monoclinic Mg6Ga3Si2Ge [C2], -0.8% biaxial strain in the (001) plane by BEEF-vdW => density of states within about 0.4 eV of the Fermi level 0.221 states/eV per atom, energy relative to the unstrained cell 1.009 meV/atom, mean in-plane stress, positive in tension -1.054 GPa
tetragonal copper aluminum dioxide (CuAlO2) [I-42d] by vdW-DF2 => density of states within about 0.4 eV of the Fermi level 0.760 states/eV per atom